Q: What does transition-state theory on rev-vdW-DF2//r²SCAN+rVV10 give for the etch step (*NH)(*O)2SiF + HF(g) + H2O(g) → (*NH)(*O)SiF2 + *OH + H2O(g) (HF breaking the Si-O back bond, with H2O as the proton's relay; NH in place of one of the site's O neighbours) on α-cristobalite SiO2 cut along the (101) plane and hydroxylated to 4.9 Q³ Si–OH groups per nm² (lateral cell size: 1.63 nm²) (remark: r2SCAN+rVV10 missed its lab check on barriers; the products lie above the transition state)?
A: The log10 of the rate constant in s⁻¹ for reaction from the adsorbed state at 25 °C is -10.5, the log10 of the rate constant in s⁻¹ for reaction from the adsorbed state at 250 °C is -1.1 and the log10 of the rate constant in s⁻¹ for reaction from the adsorbed state at 600 °C is 3.9.